Simulation summary

Formula; Symmetry; Functional; Remark; Alloy formation enthalpy from the P4/mmm parent compounds RuCoAl2 and RuNiAl2 [meV per atom]
orthorhombic Ru2CoNiAl4; Cmmm, no. 65; hybrid DFT (HSE06); doubtful: it includes the strain energy of another functional's geometry; -5.593